Calculated properties

Calculations on MgZnSe2 (P-4m2) (+2.25% shear strain between [100] and [001]) with PBEsol+D3(BJ) yield a strain energy Es of 0.867 meV per atom and a τ of 0.505 GPa.